Si: the Si(001) surface with 1 Cl, 1 Ge and 3 Si added, structure facfaa by PBEsol => energy from the start -1.69 eV
HfO2: the (−111) surface of monoclinic HfO2 with 1 C, 1 O and 2 H added, structure 4b04a5 by PBEsol => energy from the start -3.63 eV
SiC: 4H-SiC with 1 B, 2 C and 1 N added, and 1 Si removed, in charge state +1, structure 3c145a by PBEsol => energy from the start -1.83 eV
Ge: the Ge(001) surface with 3 P and 3 H added, structure bea7df by r2SCAN meta-GGA => energy from the start -0.26 eV